{"formula": "KGaSe2", "sg": "I-42d", "xc": "vdW-DF3-opt1", "formation energy [eV per atom]": -0.92}
{"formula": "zinc tin nitride", "sg": "R3m", "xc": "PBEsol", "calculated band gap [eV]": 0.00}
{"formula": "ordered Al0.75Ga0.25O", "sg": "C2", "case": "+2% isotropic strain within the (001) plane", "xc": "HSE06", "onset of strong absorption (10 per μm) [eV]": 3.787, "reflectance at 589 nm [%]": 11.07, "refractive index at 589 nm": 1.998, "extinction coefficient at 589 nm": 0.000, "refractive index at 193 nm": 1.791, "extinction coefficient at 193 nm": 0.644}
{"formula": "HfFe4Cu", "sg": "F-43m", "xc": "PET-OMat-S (machine-learned potential)", "volume [Å³ per atom]": 12.9}
{"formula": "MoPd4", "sg": "I4/mmm", "xc": "PBEsol", "density of states within about 0.2 eV of the Fermi level [states/eV per atom]": 1.045}
{"formula": "ScBr2I", "sg": "C2/m", "case": "-2.4% biaxial strain in the (001) plane", "xc": "HSE06+D3", "volume [Å³ per atom]": 33.5}
{"formula": "Ru4CoPtAl6", "sg": "P4/mmm", "case": "-0.5% isotropic strain within the (001) plane", "xc": "PET-OMat-S (machine-learned potential)", "volume [Å³ per atom]": 13.4}
{"formula": "indium digermanate", "sg": "P43212", "xc": "PBEsol", "lowest optical phonon at the zone centre (negative if imaginary) [cm⁻¹]": 60.35, "mean electronic relative permittivity": 4.312, "long-wavelength refractive index (mean over directions)": 2.076, "birefringence (extraordinary less ordinary index)": 0.009}
{"formula": "silver(I) metaphosphate", "sg": "R-3", "case": "with the lattice vectors of AgVO3", "xc": "HSE06", "calculated smallest direct gap [eV]": 1.952}
{"formula": "Ta5VAg2", "sg": "P-4m2", "xc": "MACE-MPA-0 (machine-learned potential)", "volume [Å³ per atom]": 17.3}
{"formula": "ordered NbMo2.5W2.5", "sg": "P2/c", "case": "+0.5% isotropic strain within the (001) plane", "xc": "CHGNet 0.3.0 (machine-learned potential)", "volume [Å³ per atom]": 16.4}
{"formula": "Ti5Fe4Ni", "sg": "P4/mmm", "xc": "PBEsol", "volume [Å³ per atom]": 12.5}